DFT results

Calculations on ZrTiS4 [P-3m1] (+1% biaxial strain in the (0001) plane) with SevenNet-0+D3(BJ) (machine-learned potential) yield a volume of 20.2 Å³/atom.
Calculations on ZnGeO<sub>3</sub> ilmenite (at 1.5 GPa) with DFT-PBEsol yield a hole mass (harmonic mean over directions) of 2.161 m_e.